Simulation summary

1. FeCuIr4Al8 (Pmmm): DFT (r2SCAN) density of states within about 0.4 eV of the Fermi level 0.345 states/eV per atom, energy of mixing from FeIr2Al4 and CuIr2Al4 in the P4/mmm structure -1.329 meV/atom
2. Hg2Zn3SeTe4 (Cm), S(Te) defect (site 3 of 4), 1 in every 12 substituted: hybrid DFT (HSE06) (remark: doubtful: it includes the strain energy of another functional's geometry) substitution energy -0.02 eV
3. MgRu2Ge2(100) slab (I4/mmm), 6.3 Å thick: DFT-PBEsol surface energy 1.86 J/m²
4. BaGaP2O8 (P-3), Ge(P) defect, 1 in every 6 substituted: DFT-PBEsol density of states within about 0.4 eV of the Fermi level 0.754 states/eV per atom
5. Zr5In (P-62m), Hf(Zr) defect (next to 2 In and 10 Zr), 1 in every 30 substituted: mBEEF (remark: doubtful: it includes the strain energy of another functional's geometry) substitution energy 0.09 eV
6. WMo2ReS8 (Cm): rev-vdW-DF2 volume 17.7 Å³ per atom
7. Hf4AuS8 (I-4m2), Au(i)⁰ defect, 26 atoms/cell: DFT (r2SCAN) density of states within about 0.4 eV of the Fermi level 0.325 states/eV per atom
8. Pt2NiCu3(100) slab (C2/m), 15.6 Å thick: DFT (LDA) work function 5.25 eV
9. Ca3Au8Si3 (P-1), V(Au)⁰ defect (site 2 of 4), 28 atoms/cell: hybrid DFT (HSE06) density of states within about 0.4 eV of the Fermi level 0.320 states/eV per atom
10. Ag8In(100) slab (I4/mmm), 13.0 Å thick: vdW-DF2 (remark: doubtful: it includes the strain energy of another functional's geometry) surface energy 0.72 J/m²
11. Li2O (Fm-3m), Al(Li) defect, 1 in every 32 substituted: DFT (r2SCAN) calculated widest gap near the Fermi level 5.475 eV, calculated gap between filled and empty levels 0.000 eV [measured: undoped Li2O (Fm-3m): band gap = 8.0 eV (single crystal)]
12. NpRu2Si2(100) slab (I4/mmm), 8.2 Å thick: SevenNet-0 (machine-learned potential) surface energy 1.49 J/m²
13. Pt2AgSn4 (R-3m), Al(Sn) defect (4-fold site), 1 in every 16 substituted: hybrid DFT (HSE06) density of states within about 0.4 eV of the Fermi level 0.295 states/eV per atom
14. SrPbCa2Zn2S6 (Amm2): DFT-PBEsol formation energy -1.40 eV per atom
15. BaSr2GaO4F (I4/mcm), Cd substituting for Ga, 1 in 4: DD-r2SCANH net spin moment of the cell 1 μB
16. Zr2Pd9Al (P4/mmm), Hf(Zr) defect, 1 in every 4 substituted: DFT-PBEsol substitution energy -0.15 eV
17. orthorhombic GdTiO3(100) slab, 5.6 Å thick: DFT (r2SCAN) largest spin moment on one atom 6.817 μB
18. AgAl7 (R-3m): DFT-PBEsol density of states within about 0.2 eV of the Fermi level 0.389 states/eV per atom, shear modulus (Hill average) 33.27 GPa, Young's modulus (Hill average) 88.70 GPa, elastic constant C11 126.3 GPa, elastic constant C12 65.43 GPa, elastic constant C13 70.21 GPa
19. WMoRu3Co3 (P-6m2), Ni(Ru) defect, 1 in every 9 substituted: hybrid DFT (HSE06) substitution energy 0.11 eV
20. NbRh2Al(110) slab (P4/mmm), 8.1 Å thick: TM density of states within about 0.2 eV of the Fermi level 0.832 states/eV per atom
21. Pd3AuSn2Sb6(0001) slab (R-3), 7.5 Å thick: r2SCAN+SOC (remark: doubtful: it includes the strain energy of another functional's geometry) surface energy 0.90 J/m²
22. ScInGa2O6 (Cm), S(O) defect (next to 3 Ga), 1 in every 18 substituted: SCAN+rVV10 (remark: doubtful: it includes the strain energy of another functional's geometry) substitution energy 1.88 eV
23. YIrBi (P31m), V(Ir)⁰ defect (next to 3 Bi and 6 Y), 27-atom supercell, referenced to the pure elements: DFT-PBEsol formation energy 0.30 eV
24. In7GaSe8 (R3m): PET-MAD-S 1.6+D3(BJ) (machine-learned potential) formation energy -0.67 eV per atom
25. ilmenite-type CuVO3 (R-3), Ru(Cu) defect, 1 in every 8 substituted: DFT-PBEsol net spin moment of the cell 1 μB, largest spin moment on one atom 0.161 μB
26. NbTe2Se (Pm): r2SCAN+D3(BJ) calculated band gap 0.00 eV
27. SiC (P3): DFT (r2SCAN) lattice constant a 8.144 Å, lattice constant c 12.59 Å
28. Ga8Se3S5 (Cm): PET-OMat-S+D3(BJ) (machine-learned potential) formation energy -0.65 eV per atom
29. Cd7Se5Te2 (I-4m2), V(Se)⁰ defect (site 2 of 3), 28-atom supercell, referenced to the pure elements: DFT-PBEsol (remark: doubtful: the cell's symmetry or starting geometry may have kept it from a lower structure) formation energy 2.62 eV
30. VMn2As (Fm-3m), Ge(As) defect, 1 in every 8 substituted: DFT-PBEsol density of states within about 0.4 eV of the Fermi level 0.574 states/eV per atom
31. HgS(100) slab (Pmmn), 6.3 Å thick: DFT-PBEsol surface energy 0.23 J/m²
32. Y4AsSe3 (Pm-3m), Y(i)⁰ defect, 32 atoms/cell: hybrid DFT (HSE06) density of states within about 0.4 eV of the Fermi level 0.387 states/eV per atom